DFT results

An In atom (bonded to 5 O; 3.99 Å from the defect) at interstitial H (charge +1; as a hydroxyl; nearest metals Ga at 2.4 Å, Zn at 2.4 Å, Zn at 2.5 Å, Zn at 2.8 Å and Ga at 2.9 Å) in InGaZnO₄ (amorphous) was studied in r2SCAN (remark: such values missed their lab check, which had only other elements; a learned potential made the glass; the sign means little, as η is near 1), where its indium-115 quadrupolar coupling C_Q equals -76 MHz and its asymmetry parameter of the nuclear quadrupole interaction equals 0.95.